Computed values

Task: estimate the GGA-PBEsol result for O-site N (site 1 of 8) in ordered Hf0.5Ti0.5NbO4 (space group #6) (1 of 16 replaced).
Answer: density of states within about 0.4 eV of the Fermi energy 0.233 states/eV per atom